Calculated properties

[vdW-DF-cx] Ge4Se5O3 (space group #1) (remark: doubtful: it includes the strain energy of another functional's geometry): energy of mixing from GeO2 and GeSe2 in the P41212 structure = 76.11 meV/atom